DFT results

Calculations on the Ir_i defect in α-quartz silicon dioxide (net spin 0 μB at charge -1 and 1 μB at charge -2, in a metastable form at charge -2) with r2SCAN (remark: one vibration describes it poorly; one charge would lose its carrier to a band; from an extrapolated curve; such barriers missed their lab check, and real ones can be far lower) yield a Marcus barrier for electron capture in charge state -1 of 0.67 eV. With DD-r²SCAN, we obtain for the P_O defect in monoclinic hafnia (on the O site with 3 Hf neighbours at a mean 2.08 Å, net spin 0 μB at charge +3 and 1 μB at charge +2, in a metastable form at charge +3) (remark: it has rearranged away from the named sites; one charge is never the lowest (negative U); one vibration describes it poorly; other motions may carry the capture; the host also self-traps holes; such barriers missed their lab check, and real ones can be far lower) an activation barrier for capture of a hole at charge +2, Marcus model of 0.33 eV. Calculations on Ge on Si's site next to interstitial H in diamond cubic Si [Fd-3m] (net spin 0 μB at charge +1 and 1 μB at charge 0) with HSE06 (remark: one charge is never the lowest (negative U); such barriers missed their lab check, and real ones can be far lower) yield a Marcus barrier for electron capture in charge state +1 of 0.12 eV. With HSE06, we obtain for the Pd_Si defect in beta-silicon nitride (net spin 2 μB at charge -2 and 1 μB at charge -3) (remark: other motions may carry the capture; one vibration describes it poorly; such barriers missed their lab check, and real ones can be far lower) a Marcus barrier for electron capture in charge state -2 of 0.06 eV. Calculations on the Pt_Hf defect in HfZrO4 (HZO) [Pc] (net spin 1 μB at charge +1 and 0 μB at charge 0) with HISS (remark: the host also self-traps holes; such barriers missed their lab check, and real ones can be far lower) yield an activation barrier for capture of a hole at charge 0, Marcus model of 0.02 eV. Calculations on interstitial Ir in wurtzite GaN [P63mc] (net spin 0 μB at charge +3 and 1 μB at charge +2, in a metastable form at charge +2) with DD-r²SCAN (remark: one charge is never the lowest (negative U); the carrier changes its orbital on the way; such barriers missed their lab check, and real ones can be far lower) yield a Marcus barrier for electron capture in charge state +3 of 0.14 eV, a classical barrier to hole trapping by the defect in charge state +2, from configuration-coordinate curves of 0.12 eV and an activation barrier for capture of a hole at charge +2, Marcus model of 0.12 eV. Calculations on the C_O defect in beta-gallium(III) oxide (on the O site with 4 Ga neighbours at a mean 2.01 Å, net spin 1 μB at charge -1 and 0 μB at charge -2, in a metastable form at charge -1) with DD-r²SCAN (remark: the host also self-traps holes; such barriers missed their lab check, and real ones can be far lower) yield an activation barrier for capture of a hole at charge -2, Marcus model of 1.81 eV. Calculations on the Au_i defect in 4H-silicon carbide (net spin 1 μB at charge +2 and 0 μB at charge +1, in a metastable form at charge +1) with HSE06 (remark: such barriers missed their lab check, and real ones can be far lower) yield an activation barrier for capture of a hole at charge +1, Marcus model of 0.02 eV.